1. InGaZnO4 quenched into the amorphous state at 3 K ps⁻¹, Zn atom (bonded to 3 O; to 4 O without the defect; 1.76 Å from the defect) at an O vacancy (charge 0; the missing O was bonded to 2 In, 1 Ga and 1 Zn; nearest metals Ga at 1.5 Å, Zn at 1.8 Å, In at 2.0 Å, In at 2.5 Å and Zn at 3.3 Å): LAK on r²SCAN geometries (remark: such values missed their lab check; a learned potential made the glass) quadrupole coupling C_Q of ⁶⁷Zn 21.0 MHz